First-principles data

| Crystal | Symmetry | Method | Result |
|---|---|---|---|
| KPbCuCl4 | P2_1/m | r2SCAN+rVV10 | electrons per atom (filled shells, K 3p) 6.0; band centre from the valence band top (filled shells, K 3p) -13.22 eV; electrons per atom (filled shells, Pb 6s) 2.0; band centre from the valence band top (filled shells, Pb 6s) -7.41 eV; electrons per atom (filled shells, Pb 6p) 1.3; electrons per atom (filled shells, Cu 3d) 9.8 |
| K4ReN3 | C2/c | r2SCAN meta-GGA | electrons per atom (filled shells, K 3p) 6.0; band centre from the valence band top (filled shells, K 3p) -13.90 eV; electrons per atom (filled shells, Re 5d) 4.7; band centre from the valence band top (filled shells, Re 5d) -2.55 eV; electrons per atom (filled shells, N 2p) 4.3; band centre from the valence band top (filled shells, N 2p) -1.68 eV |
| HfRhPdCu | Pmmm | r2SCAN meta-GGA | electrons per atom (filled shells, Cu 3d) 9.7; band centre from the Fermi level (filled shells, Cu 3d) -3.62 eV |
| Sc4Ru2CuAl | R-3m | r2SCAN meta-GGA | electrons per atom (filled shells, Sc 3d) 1.9; band centre from the Fermi level (filled shells, Sc 3d) -2.01 eV; electrons per atom (filled shells, Ru 4d) 7.5; band centre from the Fermi level (filled shells, Ru 4d) -2.09 eV; electrons per atom (filled shells, Cu 3d) 9.7; band centre from the Fermi level (filled shells, Cu 3d) -3.45 eV |
| Cs3AuHF | P2_1/m | r2SCAN+rVV10 | electrons per atom (filled shells, Cs 5p) 6.0; band centre from the valence band top (filled shells, Cs 5p) -7.99 eV; electrons per atom (filled shells, Au 5d) 10; band centre from the valence band top (filled shells, Au 5d) -1.90 eV; electrons per atom (filled shells, H 1s) 1.6; band centre from the valence band top (filled shells, H 1s) -0.16 eV |
| AgCu5S4 | Pmmn | r2SCAN meta-GGA | electrons per atom (filled shells, Ag 4d) 9.8; band centre from the Fermi level (filled shells, Ag 4d) -3.98 eV; electrons per atom (filled shells, Cu 3d) 9.6; band centre from the Fermi level (filled shells, Cu 3d) -2.61 eV; electrons per atom (filled shells, S 3p) 4.9; band centre from the Fermi level (filled shells, S 3p) -4.01 eV |
| Co(OH)F | R3m | r2SCAN+U+rVV10 | electrons per atom (filled shells, F 2p) 5.7; band centre from the valence band top (filled shells, F 2p) -4.42 eV |
| Sr3AgSn3 | C2/m | r2SCAN meta-GGA | electrons per atom (filled shells, Ag 4d) 9.8; band centre from the Fermi level (filled shells, Ag 4d) -4.77 eV; electrons per atom (filled shells, Sn 5s) 1.6; band centre from the Fermi level (filled shells, Sn 5s) -7.14 eV; electrons per atom (filled shells, Sn 5p) 3.6; band centre from the Fermi level (filled shells, Sn 5p) -1.75 eV |
| Rb6Au3IBr2 | C2/m | r2SCAN+rVV10 | electrons per atom (filled shells, Br 4p) 5.8; band centre from the valence band top (filled shells, Br 4p) -1.47 eV |
| Cs2CuSbBr6 | Fm-3m | r2SCAN+rVV10 | electrons per atom (filled shells, Sb 5p) 2.2; electrons per atom (filled shells, Br 4p) 5.5; band centre from the valence band top (filled shells, Br 4p) -3.30 eV |
| La2AgZn3Al4 | P-4m2 | r2SCAN meta-GGA | electrons per atom (filled shells, Zn 3d) 9.9; band centre from the Fermi level (filled shells, Zn 3d) -7.50 eV; electrons per atom (filled shells, Al 3p) 2.6; band centre from the Fermi level (filled shells, Al 3p) -2.57 eV |
| Ba2AcSbO6 | C2/m | r2SCAN meta-GGA | electrons per atom (filled shells, Sb 5s) 0.7; band centre from the valence band top (filled shells, Sb 5s) -6.74 eV; electrons per atom (filled shells, Sb 5p) 1.1; band centre from the valence band top (filled shells, Sb 5p) -3.65 eV; electrons per atom (filled shells, O 2p) 5.1; band centre from the valence band top (filled shells, O 2p) -1.47 eV |
| Zr2Co2Zn | P4/mbm | r2SCAN meta-GGA | electrons per atom (filled shells, Zr 4d) 3.3; band centre from the Fermi level (filled shells, Zr 4d) -2.22 eV; electrons per atom (filled shells, Co 3d) 7.9; band centre from the Fermi level (filled shells, Co 3d) -2.22 eV; electrons per atom (filled shells, Zn 3d) 9.9; band centre from the Fermi level (filled shells, Zn 3d) -7.05 eV |
| InTaOI4 | C2 | r2SCAN+rVV10 | electrons per atom (filled shells, O 2p) 4.8; band centre from the valence band top (filled shells, O 2p) -4.82 eV; electrons per atom (filled shells, I 5p) 5.1; band centre from the valence band top (filled shells, I 5p) -2.63 eV |
| Ag6TeS2 | C2/c | r2SCAN meta-GGA | electrons per atom (filled shells, Ag 4d) 9.8; band centre from the valence band top (filled shells, Ag 4d) -4.20 eV; electrons per atom (filled shells, Te 5s) 1.9; band centre from the valence band top (filled shells, Te 5s) -11.54 eV; electrons per atom (filled shells, Te 5p) 4.7; band centre from the valence band top (filled shells, Te 5p) -3.00 eV |
| NaAgRuF6 | P-31c | r2SCAN meta-GGA | electrons per atom (filled shells, Ag 4d) 9.9; band centre from the valence band top (filled shells, Ag 4d) -1.65 eV; electrons per atom (filled shells, Ru 4d) 5.6; band centre from the valence band top (filled shells, Ru 4d) -4.21 eV; electrons per atom (filled shells, F 2p) 5.6; band centre from the valence band top (filled shells, F 2p) -5.14 eV |